Calculated properties

With GGA-PBE, we obtain for Mg4ZrN4 [No. 215] (+1.5% (001) biaxial strain) a volume of 13.7 Å³ per atom. Calculations on W2MoCrC4 [No. 8] with WC yield a formation energy of -0.18 eV per atom.